DFT results

[r²SCAN+rVV10] bare RuAl(110), surface Ru atom (bonded to 6 Al and 4 Ru, and to 2 Cl of the adsorbate; 0.2 Å above the adsorbate-free surface's top heavy atom) beside reacted SnCl4 (split into Cl2Sn (on Ru) and 2 × Cl (on Al and Ru)), coverage 1.00 per nm² (remark: other products may be lower): smallest bond length d(Ru–Al) = 2.62 Å, longest Ru–Al bond = 2.69 Å, min. Ru-Ru bond distance = 2.91 Å, longest Ru-Ru bond distance = 3.10 Å, length of the shortest ruthenium–chlorine bond to the adsorbate = 2.48 Å, maximum Ru–Cl bond distance to the adsorbate = 2.49 Å
[r²SCAN+rVV10] hydroxylated monoclinic HfO₂(-111) surface (2.3 terminal OH/nm², 2.3 bridging OH/nm²), W atom (bonded to 6 C) of intact adsorbed W(CO)6, coverage 0.76 per nm² (remark: a bond of the surface opens): smallest bond length d(W–C) = 1.99 Å, longest W–C bond = 2.21 Å, height above the topmost non-hydrogen atom of the adsorbate-free surface = 2.1 Å
[CCSD(T)//ωB97X-D3(BJ)] gaseous Si(SiMe3)Cl2, name: dichloro(trimethylsilyl)silicon (remark: not checked against measurements): IE_v = 7.67 eV, E(neutral) − E(anion) with both at the neutral equilibrium geometry = 1.43 eV, AEA = 2.22 eV, vertical electron detachment energy of the anion = 2.82 eV
[HSE06 on r²SCAN geometries] amorphous In₂O₃, O atom (bonded to 4 In; 3.66 Å from the defect) at an O vacancy holding one H (charge +1; as H on metal; the missing O was bonded to 3 In; nearest metals In at 2.3 Å, In at 2.7 Å, In at 2.8 Å, In at 2.8 Å and In at 3.6 Å) (remark: such values missed their lab check; a learned potential made the glass): nuclear quadrupole coupling constant C_Q of ¹⁷O = 1.56 MHz
[optB88-vdW//rev-vdW-DF2] overall reaction Mo(C₆H₆)₂(g) + 3 (CH₃)₃CNH₂(g) → Mo(s) + 3 CH₃CN(g) + 9 C₂H₄(g) (remark: this method missed its lab check, putting depositions too far uphill): ΔE_elec of reaction = 8.78 eV, reaction free energy at 200 °C with each gas at 1 bar = 1.25 eV, reaction free energy at 300 °C with each gas at 1 bar = -0.14 eV, reaction free energy at 400 °C with each gas at 1 bar = -1.51 eV
[B2GP-PLYP-D3(BJ)//ωB97X-D3(BJ)] the gas-phase dissociative electron attachment e⁻ + HfF4(SMe2) → HfF4⁻ + Me2S (remark: not checked against measurements): thermodynamic threshold (T = 0 K) = 0.45 eV
[DD-PBE0 on HSE06 geometries] wurtzite ZnO (space group #186), N–N complex (N_O–N_O), charge +1, spin 1/2, about C1 symmetry, nucleus: Zn with 3 O at 1.91 to 1.93 Å and 1 N at 2.10 Å, 2.1 Å from the atom with the most spin (remark: this charge is never the stable one; the isotropic part lacks core polarization): isotropic hyperfine coupling constant of ⁶⁷Zn = 19.0 MHz, ⁶⁷Zn anisotropic hyperfine constant b (A∥ = a + 2b) = 3.07 MHz
[a collision-limit estimate on ωB97M-V//PBE0-D3(BJ) with Lindemann falloff] gas-phase reaction SiBr3I → SiBr2I + Br (remark: not checked against measurements): log10(k_max / s⁻¹) at 300 °C in 100 Pa N₂, with k_max an upper bound on the rate constant = -16.0
[harmonic transition-state theory on r²SCAN+rVV10//rev-vdW-DF2] the reaction Al(CH3CH(CH2)CH3)2Cl* → Al(CH3CH(CH2)CH3)2* + Cl* on Al-terminated θ-CuAl2(001) (remark: the same calculation in rev-vdW-DF2 missed its lab check on barriers): log10 of the rate constant of the forward reaction in s⁻¹ at 200 °C = 8.1, log10 of the rate constant of the forward reaction in s⁻¹ at 300 °C = 8.9, log10 of the rate constant of the forward reaction in s⁻¹ at 400 °C = 9.5, log10 of the site-normalized backward rate constant in s⁻¹ at unit coverages, 300 °C = 11.7, log10 γ at 300 °C, γ = reaction probability per gas-surface collision = 0.0
[ωB97M-V/SMD//B3LYP-D4] second transition state in the aqueous cleavage of the Si-C bond of Si(OH)3-CH(SiH3)2 (a cluster model of SiC or SiCO) by F⁻, 3 further explicit waters, etchant at 1 mol/L, associative path; at this point: Si-C breaks and H transfer: Wiberg bond index of the Si–C bond to the leaving group = 0.13, net atomic charge of the silicon centre from intrinsic atomic orbitals = 1.95 e, IAO charge q(C) of the leaving atom = -1.38 e
[DFT-r2SCAN] a-InGaZnO₄ (low density, 4.75 g/cc), O atom (bonded to 3 In and 1 Zn; 3.71 Å from the defect) at an O vacancy holding one H (charge -1; as H on metal; the missing O was bonded to 1 In, 1 Ga and 1 Zn; nearest metals In at 2.0 Å, Zn at 2.0 Å, Ga at 2.0 Å, Ga at 3.0 Å and Zn at 3.7 Å) (remark: not checked against measurements; a learned potential made the glass; it may ionize in a larger cell; metals trap two of the electrons, and in HSE06 such forms are almost never as stable as charge +1; without the cell's charged background, about 0.2 eV higher per unit of positive charge; with the core hole its sign may differ): initial-state oxygen 1s core-electron binding energy minus its mean value in the film without defects = -0.39 eV, initial-state contribution to the O 1s binding energy shift, referenced to the same atom with no defect present = -0.38 eV
[RPBE//rev-vdW-DF2] cleavage of adsorbed SiH₂OCH(CH₂N(CH₃)₂)(CH₃) into surface-bound 1-dimethylamino-2-propoxide and SiH₂ on the silicon-terminated (111) face of NiSi₂, dmap: 1-dimethylamino-2-propoxide (remark: not checked against measurements): reaction energy for separately adsorbed reactants and products = -0.10 eV
[optB88-vdW//r²SCAN+rVV10] bare TiSi₂(001) in the C54 phase, reaction MoO2(acac)2 → MoO(acac)2* + O* (with further changes of bonds; MoO2(acac)2 = bis(acetylacetonato)dioxomolybdenum), 1.57 nm² cell (remark: not checked against measurements; its electronic state is in doubt; other bonds change too; the slab has a lower form): energy change of reaction from isolated reactants to adsorbed products = -5.99 eV
[HSE06 (partly with r²SCAN force constants) + T-matrix and Boltzmann transport] 4H-SiC (space group #186), F incorporated on the C sublattice (F_C), 4H polytype, hexagonal (h) C site, charge -1, F relaxed off the site, no free-carrier scattering, averaged over directions (remark: the same calculation in r2SCAN missed its lab check on dopants that give free carriers; the defect's scattering is probably a little low; from a small supercell, whose images affect the defect strongly): critical defect concentration for a 10% drop in κL at 300 K = 2.2e+18 per cm³, critical defect concentration for a 50% drop in κL at 300 K = 4e+19 per cm³
[LDA on r²SCAN+rVV10 geometries] free-standing (100) slab of polar orthorhombic (Pca21) Hf₀.₅Zr₀.₅O₂ with 6 cation layers, polar axis c, Hf and Zr in alternate planes, with 2 H2O taken up on each face per 26 Å² cell (remark: not checked against measurements; sensitive to the arrangement of H): vacuum level on the side the polarization points toward minus that on the opposite side = 0.19 eV
[r²SCAN+rVV10] unsupported (-101) nanosheet comprising 8 cationic layers of m-ZrO₂ (P21/c), in-plane lattice relaxed, with areas as cut, bare (remark: not checked against measurements): E_surf (mean of both faces) = 1.61 J/m2, ΔE_tot w.r.t. the bulk P21/c phase = 444.5 meV per cation, vacuum-level difference ΔE_vac between the two sides (absolute value) = 0.01 eV
[LAK on r²SCAN geometries] In-Ga-Zn oxide (amorphous, 3:1:1 metal atomic ratio), Ga atom (bonded to 4 O; to 5 O without the defect; 2.52 Å from the defect) at interstitial H (charge -1; as a hydroxyl; nearest metals Zn at 2.5 Å, Ga at 2.5 Å, Zn at 2.5 Å, In at 2.6 Å and In at 2.8 Å) (remark: such values missed their lab check; a learned potential made the glass; it may ionize in a larger cell; metals trap two of the electrons, and in HSE06 such forms are almost never as stable as charge +1; includes a lasting rearrangement of the glass): quadrupole interaction constant C_Q of the ⁷¹Ga nucleus = 21.7 MHz
[DFT-r2SCAN] In-Ga-Zn oxide (amorphous, 2:1:3 metal atomic ratio), O atom (neighbours Zn at 2.03 Å (which has 4 O), In at 2.08 Å (4 O), In at 2.25 Å (4 O), In at 2.31 Å (6 O); 2.71 Å from the defect) at an O vacancy (charge +1; the missing O was bonded to 2 In, 1 Ga and 1 Zn; nearest metals In at 1.9 Å, Zn at 2.2 Å, Ga at 2.3 Å, In at 2.8 Å and Zn at 3.7 Å) (remark: not checked against measurements; a learned potential made the glass; this form is never the stable one in HSE06): ¹⁷O isotropic hyperfine coupling constant = -63.4 MHz, smallest-magnitude ¹⁷O A-tensor principal component = -51.7 MHz, intermediate-magnitude principal value of the ¹⁷O hyperfine tensor = -52.2 MHz, largest-magnitude principal value of the ¹⁷O hyperfine tensor = -86.3 MHz
[r²SCAN+rVV10] amorphous Si3N4 with 4.3 NH2 and 4.3 NH per nm² (remark: one small patch, and a learned potential made the glass; the surface is metastable, as it has a lower form; a thin slab's edges, which may be those of its other face): energy of the top of the valence band relative to the vacuum level = -4.50 eV
[ωB97M-V//r²SCAN+rVV10] hydrogen-terminated Si(001)-2×1 surface with one phosphorus atom on the nearest equivalent top-layer site that is not bonded to the reacting site, reaction H* + H* → H2(g) (recombinative desorption) at neighbouring atoms of two dimers in one row (Si-H and Si-H), no H on P, 2.36 nm² cell (remark: not checked against measurements): energy of reaction to the separated products = 2.70 eV, pre-desorption reaction energy (to adsorbed products) = 2.65 eV, E_des of the gaseous product = 0.06 eV
[PBE0-D3(BJ)] gas-phase reaction NbF5(OH2) → NbF5 + H2O (remark: not checked against measurements): bond dissociation energy at 298 K (as an enthalpy) = 72.1 kJ mol⁻¹, ΔS_rxn at 298 K and 1 bar = 128 J/(mol K)
[optB88-vdW//r²SCAN+rVV10] clean Ru(0001), reaction [C4H9S]* + Ru(dmbd)(CO)3 → [C4H9S]Ru(dmbd)(CO)2* + CO (Ru(dmbd)(CO)3 = tricarbonyl(2,3-dimethylbutadiene)ruthenium) at a full inhibitor layer of butanethiol (bound by BuSH → C4H9S* + ½ H2; 5.7 per nm²), 1.57 nm² cell (remark: not checked against measurements; from a constrained structure, not a true saddle): ΔETS (vs. separated reactants) = 5.91 eV, activation energy from the adsorbed state = 6.54 eV
[DFT-HSE06] N vacancy in a stack of orthorhombic Hf0.5Zr0.5O2 between TiN(111) electrodes, 3.5 Å inside the electrode from interface 1, at a site bonded to 6 Ti, 6.3×10¹³ per cm² (remark: one site in one model; the oxide holds a little charge at the Fermi level; run without spin; only its sign was checked against measurements): electron injection barrier shift (positive = EWF increase) = 0.03 eV
[ωB97M-V//ωB97X-D3(BJ)] dissociative electron attachment to gas-phase TiH₃Cl yielding TiH₃⁻ + Cl (remark: not checked against measurements): thermodynamic threshold (T = 0 K) = 3.12 eV
[a collision-limit estimate on PBE0-D3(BJ)] the gas-phase reaction Sn(CF3)Cl3 → Sn(CF3)Cl2 + Cl (remark: not checked against measurements): log10 of an upper bound on the high-pressure rate constant in s⁻¹ at 200 °C = -20.8, log10 of an upper bound on the high-pressure rate constant in s⁻¹ at 300 °C = -14.1, log10 of an upper bound on the high-pressure rate constant in s⁻¹ at 400 °C = -9.4
[HSE06 ΔSCF on r²SCAN+rVV10 geometries] unpassivated germanium (100) in the p(2×2) tilted-dimer structure, C atom (bonded to 2 H, C and S) of intact adsorbed EtSH, coverage 0.78 per nm² (remark: not checked against measurements; less sure, as electrons probably drifted into a level that the hole pulls down): core-level C 1s binding-energy shift (relative to C bonded to 2 H, C and S in gaseous EtSH) = -0.97 eV
[PBE0-D3(BJ) on r²SCAN+rVV10 geometries] a-SiO₂, one He atom, at one cell's bottleneck, in a ring of 6 Si and 6 O atoms, centred 2.31 Å from the nearest atom of the undisturbed glass, closest contact He to O 2.47 Å (remark: not checked against measurements; a learned potential made the glass): activation energy of permeability (peak of the lowest-barrier path across the glass, gas-phase reference) = 0.15 eV, ETS − E_min for diffusion (TS: highest point of the easiest path through the glass, min: lowest-energy site) = 0.21 eV
[DFT-HSE06] wurtzite AlN (space group #186), Ir incorporated on the Al sublattice (Ir_Al), in its lowest form at each charge (remark: not checked against measurements): change in defect formation energy at -1.5% volumetric strain under hydrostatic deformation, charge state +2, Fermi level at the VBM = 86 meV, change in defect formation energy at +1.5% volumetric strain under hydrostatic deformation, charge state +2, Fermi level at the VBM = -84 meV, ΔE_form (-2% biaxial strain, (001) plane, q = +2, EF at VBM) = -43 meV, ΔE_form (+2% biaxial strain, (001) plane, q = +2, EF at VBM) = 50 meV, strain-induced shift in formation energy for the lowest-energy defect orientation, uniaxial stress along [100], -1% strain, q = +2, EF = E_VBM = -17 meV, strain-induced shift in formation energy for the lowest-energy defect orientation, uniaxial stress along [100], +1% strain, q = +2, EF = E_VBM = 13 meV
[rev-vdW-DF2] RhF adsorbed on Rh(111) with an N precoverage of 6.0 nm⁻², 1.01 nm² cell (remark: the layer has a lower arrangement that the search missed): net charge of the adsorbed species by Bader analysis = 0.39 e, Δφ on adsorption = 0.55 eV, harmonic ν_max of the adsorbate = 580 cm⁻¹
[detailed balance with unit sticking on rev-vdW-DF2] adsorbed SiClI₃ on Si-terminated Mo₃Si(110) (remark: this method missed its lab check on binding energies; some starts fell apart, so it may be short-lived): log10 of the desorption rate constant in s⁻¹ at 200 °C = -7.8, log10 of the desorption rate constant in s⁻¹ at 300 °C = -3.5, log10 of the desorption rate constant in s⁻¹ at 400 °C = -0.5
[DFT-PBEsol] Co (space group #194), substrate-free layer, 2.97 nm thick, parallel to the (0001) plane, 15 atomic layers, 300 K, current along [11-20] (remark: not checked against measurements): width-normalised ballistic conductance for a chemical potential shift of -0.2 eV = 41.3 G₀/nm, width-normalised ballistic conductance for a chemical potential shift of -0.1 eV = 42.2 G₀/nm, width-normalised ballistic conductance for a chemical potential shift of +0.1 eV = 44.5 G₀/nm, width-normalised ballistic conductance for a chemical potential shift of +0.2 eV = 46.8 G₀/nm
[r²SCAN + one-dimensional multiphonon theory with HSE06 coupling] alpha-Al2O3 (space group R-3c), Ru on Al's site, net spin 2 μB at charge +1 and 1 μB at charge 0 (remark: from an extrapolated curve; depends on where the coupling is taken; such values missed their lab check badly, and real capture can be far faster): hole-capture cross section of the 0 charge state at 300 K, direct multiphonon process = 7.4e-19 cm²